First-principles data

Compound & System & Method & CBM depth below vacuum [eV] \\
\hline
(001) monazite-type lead(II) selenate surface & film 7.0 angstroms in thickness & r2SCAN+rVV10 & 3.85 \\